formula  case  theory  remark  result
amorphous Ga-Zn mixed oxide with a molar Ga-to-Zn ratio of 1:1  O atom (bonded to 3 Ga and 1 Zn; to 3 Ga without the defect; 3.98 Å from the defect) at an O vacancy (charge +2; the missing O was bonded to 4 Zn; nearest metals Zn at 2.3 Å, Zn at 2.5 Å, Zn at 2.7 Å, Zn at 2.7 Å and Ga at 3.3 Å)  HSE06 on r²SCAN geometries  such values missed their lab check; a learned potential made the glass  C_Q(¹⁷O) 3.45 MHz
amorphous In-Ga-Zn-O (In:Ga:Zn = 1:2:1)  O atom (bonded to 2 Ga and 1 Zn at 1.83 to 1.98 Å), quenched structure 8, no defects  r²SCAN with semicore states  such values missed their lab check; a learned potential made the glass; the sign means little, as η is near 1  C_Q(¹⁷O) -5.44 MHz
non-crystalline Ga$_{2}$O$_{3}$  O atom (bonded to 3 Ga; 2.59 Å from the defect) at interstitial H (charge -1; as H on metal; nearest metals Ga at 1.5 Å, Ga at 2.4 Å, Ga at 3.1 Å, Ga at 3.2 Å and Ga at 3.3 Å)  r2SCAN meta-GGA  such values missed their lab check; a learned potential made the glass; usually not the lowest form at this charge  C_Q(¹⁷O) 5.44 MHz; quadrupolar asymmetry 0.74
amorphous In-Ga mixed oxide with a molar In-to-Ga ratio of 1:5  O atom (bonded to 3 Ga at 1.86 to 1.90 Å), quenched structure 6, no defects  r²SCAN with semicore states  such values missed their lab check; a learned potential made the glass  C_Q(¹⁷O) 5.07 MHz